- an O vacancy in amorphous Ga-Zn oxide (Ga:Zn = 5:1), 174-atom sample no. 6: HISS + transition-state theory with r2SCAN prefactors (remark: a learned potential made the glass; not checked against measurements) log10 of the defect's diffusivity in cm²/s (charge +2, at 100 °C) -25.9, log10 of the defect's diffusivity in cm²/s (charge +2, at 200 °C) -20.5, log10 of the defect's diffusivity in cm²/s (charge +2, at 300 °C) -16.9, log10 of the defect's diffusivity in cm²/s (charge +2, at 400 °C) -14.5
- H interstitial in amorphous In-Ga-Zn-O (In:Ga:Zn = 1:1:4), 156-atom cell, configuration 2: DD-PBE0 + transition-state theory with r2SCAN prefactors (remark: a learned potential made the glass; the activation energy is too high, to judge by measurements) log10 of the defect's diffusivity in cm²/s (charge +1, at 100 °C) -18.3, log10 of the defect's diffusivity in cm²/s (charge +1, at 200 °C) -14.5, log10 of the defect's diffusivity in cm²/s (charge +1, at 300 °C) -12.2, log10 of the defect's diffusivity in cm²/s (charge +1, at 400 °C) -10.6
- interstitial H in amorphous In-Ga-Zn oxide (In:Ga:Zn = 3:1:1), 168-atom sample no. 5: HSE06 (relaxed in HSE06) + transition-state theory with r2SCAN prefactors (remark: a learned potential made the glass; the activation energy is too high, to judge by measurements) log10 of the defect's diffusivity in cm²/s (charge +1, at 100 °C) -18.3, log10 of the defect's diffusivity in cm²/s (charge +1, at 200 °C) -14.5, log10 of the defect's diffusivity in cm²/s (charge +1, at 300 °C) -12.1, log10 of the defect's diffusivity in cm²/s (charge +1, at 400 °C) -10.4
- H interstitial in amorphous In-Ga-Zn-O (In:Ga:Zn = 3:2:1), mean of the samples: DD-PBE0 + transition-state theory with r2SCAN prefactors (remark: a learned potential made the glass; the activation energy is too high, to judge by measurements) log10 of the defect's diffusivity in cm²/s (charge +1, at 100 °C) -17.5, log10 of the defect's diffusivity in cm²/s (charge +1, at 200 °C) -14.1, log10 of the defect's diffusivity in cm²/s (charge +1, at 300 °C) -11.9, log10 of the defect's diffusivity in cm²/s (charge +1, at 400 °C) -10.3
- H interstitial in amorphous In-Ga-Zn-O (In:Ga:Zn = 5:1:6), 162-atom cell, configuration 7: DD-PBE0 + transition-state theory with r2SCAN prefactors (remark: a learned potential made the glass; the activation energy is too high, to judge by measurements) log10 of the defect's diffusivity in cm²/s (charge +1, at 100 °C) -16.4, log10 of the defect's diffusivity in cm²/s (charge +1, at 200 °C) -13.3, log10 of the defect's diffusivity in cm²/s (charge +1, at 300 °C) -11.2, log10 of the defect's diffusivity in cm²/s (charge +1, at 400 °C) -9.8
- V_O in a-In-Ga-O (In:Ga = 1:1), 180-atom cell, configuration 8: DD-PBE0 + transition-state theory with r2SCAN prefactors (remark: a learned potential made the glass; not checked against measurements) log10 of the defect's diffusivity in cm²/s (charge +2, at 100 °C) -24.2, log10 of the defect's diffusivity in cm²/s (charge +2, at 200 °C) -19.2, log10 of the defect's diffusivity in cm²/s (charge +2, at 300 °C) -16.0, log10 of the defect's diffusivity in cm²/s (charge +2, at 400 °C) -13.8
- H interstitial in amorphous In-Ga-Zn-O (In:Ga:Zn = 2:2:1), 168-atom cell, configuration 4: DD-PBE0 + transition-state theory with r2SCAN prefactors (remark: a learned potential made the glass; the activation energy is too high, to judge by measurements) log10 of the defect's diffusivity in cm²/s (at 100 °C, Fermi level at the conduction band minimum, with trapping at charge -1) -26.7, log10 of the defect's diffusivity in cm²/s (at 200 °C, Fermi level at the conduction band minimum, with trapping at charge -1) -21.4, log10 of the defect's diffusivity in cm²/s (at 300 °C, Fermi level at the conduction band minimum, with trapping at charge -1) -17.9, log10 of the defect's diffusivity in cm²/s (at 400 °C, Fermi level at the conduction band minimum, with trapping at charge -1) -15.4
- oxygen vacancy in low-density amorphous InGaZnO4 (5.53 g/cm³), 168-atom cell, configuration 5: HISS + transition-state theory with r2SCAN prefactors (remark: a learned potential made the glass; not checked against measurements; corrected for the glass's own relaxation) log10 of the defect's diffusivity in cm²/s (at 100 °C, Fermi level at the conduction band minimum, with trapping at charge 0) -26.9, log10 of the defect's diffusivity in cm²/s (at 200 °C, Fermi level at the conduction band minimum, with trapping at charge 0) -21.2, log10 of the defect's diffusivity in cm²/s (at 300 °C, Fermi level at the conduction band minimum, with trapping at charge 0) -17.5, log10 of the defect's diffusivity in cm²/s (at 400 °C, Fermi level at the conduction band minimum, with trapping at charge 0) -14.9
- H interstitial in amorphous In-Ga-Zn-O (In:Ga:Zn = 3:1:2), 168-atom cell, configuration 4: HSE06 (relaxed in HSE06) + transition-state theory with r2SCAN prefactors (remark: a learned potential made the glass; the activation energy is too high, to judge by measurements) log10 of the defect's diffusivity in cm²/s (charge +1, at 100 °C) -17.5, log10 of the defect's diffusivity in cm²/s (charge +1, at 200 °C) -14.0, log10 of the defect's diffusivity in cm²/s (charge +1, at 300 °C) -11.7, log10 of the defect's diffusivity in cm²/s (charge +1, at 400 °C) -10.1
- O-vacancy defect in a-In-Ga-Zn-O of metal composition In:Ga:Zn = 2:1:3 (atomic), 162-atom cell, configuration 7: HSE06 (relaxed in HSE06) + transition-state theory with r2SCAN prefactors (remark: a learned potential made the glass; not checked against measurements) log10 of the defect's diffusivity in cm²/s (charge +2, at 100 °C) -20.0, log10 of the defect's diffusivity in cm²/s (charge +2, at 200 °C) -16.0, log10 of the defect's diffusivity in cm²/s (charge +2, at 300 °C) -13.4, log10 of the defect's diffusivity in cm²/s (charge +2, at 400 °C) -11.6
- H interstitial in amorphous In-Ga-O (In:Ga = 1:5), 180-atom cell, configuration 4: HSE06 (relaxed in HSE06) + transition-state theory with r2SCAN prefactors (remark: a learned potential made the glass; the activation energy is too high, to judge by measurements) log10 of the defect's diffusivity in cm²/s (at 100 °C, Fermi level at the conduction band minimum, with trapping at charge -1) -18.8, log10 of the defect's diffusivity in cm²/s (at 200 °C, Fermi level at the conduction band minimum, with trapping at charge -1) -15.0, log10 of the defect's diffusivity in cm²/s (at 300 °C, Fermi level at the conduction band minimum, with trapping at charge -1) -12.6, log10 of the defect's diffusivity in cm²/s (at 400 °C, Fermi level at the conduction band minimum, with trapping at charge -1) -10.9
- a-Ga2O3 with interstitial H, 180-atom cell, configuration 7: HSE06 + transition-state theory with r2SCAN prefactors (remark: a learned potential made the glass; the activation energy is too high, to judge by measurements) log10 of the defect's diffusivity in cm²/s (at 100 °C, Fermi level at the conduction band minimum, with trapping at charge -1) -21.5, log10 of the defect's diffusivity in cm²/s (at 200 °C, Fermi level at the conduction band minimum, with trapping at charge -1) -17.3, log10 of the defect's diffusivity in cm²/s (at 300 °C, Fermi level at the conduction band minimum, with trapping at charge -1) -14.4, log10 of the defect's diffusivity in cm²/s (at 400 °C, Fermi level at the conduction band minimum, with trapping at charge -1) -12.4